DFT results

| compound | symmetry | theory | largest principal value of the long-wavelength refractive index n_∞ | effective single-oscillator energy [eV] |
|---|---|---|---|---|
| MgSn2O5 | Cmcm | r²SCAN with the gap of HSE06, with independent particles | 1.84 | 9.7 |